rev-vdW-DF2 predicts that the band of the bend of OH bonded to Si (3 modes per cell) at the reacting site after the step O-H* + Hf(NMe2)4 → O-Hf(NMe2)3* + HNMe2 on OH/NH-terminated β-Si₃N₄(0001) (6.0 OH nm⁻², 6.0 NH nm⁻²) (supercell cross-section 1.5 nm²) (remark: such values missed their lab check in r2SCAN+rVV10; the product may have lower forms) has a harmonic wavenumber (intensity-weighted mean) of 1030 cm-1.

DFT (r2SCAN) predicts that rhenium on the zirconium site (Re(Zr)) in ordered Hf₀.₅Zr₀.₅O₂ (Cmmm) (remark: the spin is unsure) has a unpaired electrons (charge -3) of 0.0, a local moment on the Re atom (charge +2, in its PAW sphere) of 0.83 μB, a local moment on the Re atom (charge +1, in its PAW sphere) of 1.65 μB, a local moment on the Re atom (charge 0, in its PAW sphere) of 2.48 μB, a local moment on the Re atom (charge -1, in its PAW sphere) of 1.75 μB and a local moment on the Re atom (charge -2, in its PAW sphere) of 0.98 μB.

rev-vdW-DF2 gives a cluster of 6 rhodium atoms on hydroxylated monoclinic HfO₂(1̄11) with terminal and bridging OH densities of 2.3 and 2.3 per nm² (most stable structure located, not reacted with the substrate) (remark: the same calculation in r2SCAN+rVV10 missed its lab check) an energy per atom relative to the bulk metal of 2.05 eV and a binding energy per atom against free atoms (positive if bound) of 4.06 eV.

PBE0-D3(BJ)/SMD//B3LYP-D4 predicts that the aqueous cleavage of the Si-O bond of Si-OH at a bridgehead of the cage Si(OSiH2O)3SiH (a cluster model of SiO2) by H3PO4 (explicit solvation by 3 further H2O, 1 mol dm⁻³ etchant, by an associative mechanism) (remark: this method missed its lab check) has a Gibbs energy barrier at 25 °C (largest rise from the reactants or any minimum reached first) of 64.4 kJ/mol and a log10 of the Eyring rate per bond in s⁻¹ (25 °C, 1 mol/L of etchant) of 1.5.

LC-ωPBE-D3(BJ)/SMD//B3LYP-D4 gives the cleavage of the Zr–O bond by HF in water for the Zr(OH)₃-OZr(OH)₃ cluster model of ZrO₂ (explicit solvation by 4 further H2O, 1 mol dm⁻³ etchant, mechanism in which the metal first coordinates the new ligand) (remark: this method missed its lab check; the metal has fewer neighbors than in many solids, so may react far more easily than its film; the metal may hold too few waters; ωB97M-V's barriers on metals are below measured ones; forms with a further bridge, which can be much lower, were left out) a Gibbs energy barrier at 25 °C (largest rise from the reactants or any minimum reached first) of 52.3 kJ/mol and a log10 of the Eyring rate per bond in s⁻¹ (25 °C, 1 mol/L of etchant) of 3.6.

r²SCAN ΔSCF on r²SCAN+rVV10 geometries predicts that a Mo atom (in C10H26MoN3O; bonded to 3 N and O, and to O of the surface) of the adsorbed product of the step O-Mo(NtBu)2(NMe2)* + H2O → O-Mo(NtBu)(NHtBu)(NMe2)(OH)* (earlier: Mo(NtBu)2(NMe2)2 binds at O-H and loses NMe2 as HNMe2) on α-cristobalite SiO2(101) with 4.9 single silanols per nm² (coverage 0.61 per nm²) (remark: not checked against measurements; the product may have lower forms; less sure for a transition metal in a compound) has a core-level Mo 3d5/2 binding-energy shift (relative to Mo bonded to 4 N in gaseous Mo(NtBu)2(NMe2)2) of 1.72 eV, an initial-state part of the Mo 3d5/2 shift (relative to Mo bonded to 4 N in gaseous Mo(NtBu)2(NMe2)2) of 2.30 eV and a final-state (screening) part of the Mo 3d5/2 shift (relative to Mo bonded to 4 N in gaseous Mo(NtBu)2(NMe2)2) of -0.58 eV.

transition-state theory on PBEsol predicts that a single adatom of Sb on a one-layer-thick WS₂ sheet (remark: the same calculation in r2SCAN+rVV10 missed its lab check on barriers; a closer site of lower spin may have been missed; the prefactor is assumed, and may be tenfold off; only a scale, as the barrier is under 3 kT) has a rate per path of hopping in the easiest direction (25 °C) of 1.8e+12 s⁻¹, a rate per path of hopping in the easiest direction (100 °C) of 2.9e+12 s⁻¹, a rate per path of hopping in the easiest direction (250 °C) of 5.4e+12 s⁻¹ and a rate per path of hopping in the easiest direction (400 °C) of 8.1e+12 s⁻¹.

DFT (PBEsol) predicts that AlAs (F-43m) (under a constant hydrostatic pressure of 8 GPa, in shear on (111) along [11-2], other stresses relaxed, stress and strain counted from the hydrostatic state) has a true shear stress (at 21% shear strain) of 3.26 GPa, a true shear stress (at 24.5% shear strain) of 3.29 GPa and a true shear stress (at 28% shear strain) of 3.16 GPa.

harmonic transition-state theory on rev-vdW-DF2 gives the reaction TiCpCl3* → TiCpCl2* + Cl* on Al-terminated Al3Ti(110) precovered with 17.1 Al per nm² (1.4 nm² cell) (remark: this method missed its lab check on clean surfaces' barriers; the path may rise further; only an estimate, as no saddle converged; may be too fast, as any rise to the separated fragments isn't counted) a log10 of the forward rate constant in s⁻¹ (200 °C) of 10.4, a log10 of the forward rate constant in s⁻¹ (300 °C) of 10.7, a log10 of the forward rate constant in s⁻¹ (400 °C) of 11.0 and a log10 of the reaction probability per collision from the gas (300 °C) of -0.2.

RPBE//r²SCAN+rVV10 gives the reaction O-H* + InMe3 → O-InMe2* + CH4 (first ligand exchange) on Si0.5Ge0.5(100), with OH on each dimer's Si and H on its Ge, on alternate sides of the row (1.22 nm² cell) (remark: not checked against measurements; one random arrangement of the alloy) an adsorption energy before reaction (negative if bound) of 0.03 eV, a reaction energy (from the separated reactants to the separated products) of -0.95 eV, a reaction energy (from the separated reactants to the adsorbed products, before desorption) of -0.83 eV and a desorption energy of the gaseous product of -0.13 eV.

hybrid DFT (HSE06) gives a silicon antisite on the carbon site neighboring a silicon antisite on the carbon site (Si(C)–Si(C)) in 4H-SiC (P6₃mc) (4H polytype, charge +1, spin 1/2, on the hexagonal site of C and the hexagonal site of C, about Cs symmetry, nucleus: C with 4 Si at 1.87 to 1.90 Å, 3.22 Å from the atom with the most spin, mean of 2 alike) an isotropic ¹³C hyperfine coupling a of 16.4 MHz, an axial ¹³C hyperfine coupling b (A∥ = a + 2b) of 10.2 MHz, a net spin on the atom (in its Voronoi cell) of 0.088 electrons, a net s spin on the atom (in its PAW sphere) of 0.004 electrons and a net p spin on the atom (in its PAW sphere) of 0.055 electrons.

optB88-vdW//rev-vdW-DF2 gives Ni(iPr-dad) adsorbed on Al-terminated Ni2Al3(10-11) (iPr-dad: 1,4-diisopropyl-1,4-diazabutadiene) (remark: the same calculation in rev-vdW-DF2 missed its lab check) a formation energy (against Ni(s), CH4(g), NH3(g) and H2(g)) of 4.29 eV.

DFT (r2SCAN) gives an O atom (bonded to 4 In; 3.43 Å from the defect) at an O vacancy (charge +2; the missing O was bonded to 4 In; nearest metals In at 2.1 Å, In at 2.2 Å, In at 2.4 Å, In at 2.6 Å and In at 3.5 Å) in indium gallium oxide (amorphous, 3 In per 1 Ga) (remark: such values missed their lab check; a learned potential made the glass; the structure isn't a minimum in HSE06) a quadrupole coupling C_Q of ¹⁷O of -2.30 MHz and a field-gradient asymmetry η of 0.50.

DFT (r2SCAN) predicts that an O atom (bonded to 3 Ga; 3.55 Å from the defect) at interstitial H (charge -1; as H on metal; nearest metals Ga at 1.6 Å, Ga at 2.5 Å, Ga at 2.9 Å, Ga at 3.0 Å and Ga at 3.2 Å) in gallium zinc oxide (amorphous, 2 Ga per 1 Zn) (remark: not checked against measurements; a learned potential made the glass; usually not the lowest form at this charge; without the cell's charged background, about 0.2 eV higher per unit of positive charge; with the core hole its sign may differ) has an initial-state O 1s binding-energy shift (relative to its element's mean in the defect-free film) of -0.21 eV and an initial-state O 1s binding-energy shift (relative to the same atom without the defect) of -0.55 eV.

HISS gives amorphous aluminum tin zinc oxide (Al:Sn:Zn = 1:2:4 in atomic ratio) with interstitial hydrogen (remark: a learned potential made the glass; not checked against measurements) a standard deviation over sites of the transition level (+1/-1, counting only the hydride at -1) of 0.26 eV.

DLPNO-CCSD(T)/CBS//B3LYP-D4 plus ωB97M-V/SMD solvation gives the aqueous oxidation of the Si-Si bond of SiH2(NH2)-SiH3 (a cluster model of silicon-rich nitride) by HO2⁻ (3 additional explicit water molecules, 1 M etchant, stepwise oxidation) (remark: this method missed its lab check; probably overstates the barrier, as another protonated group would leave first) a Gibbs energy barrier at 25 °C (largest rise from the reactants or any minimum reached first, even off the path) of 43.7 kJ/mol and a log10 of the Eyring rate per bond in s⁻¹ (25 °C, 1 mol/L of etchant) of 5.1.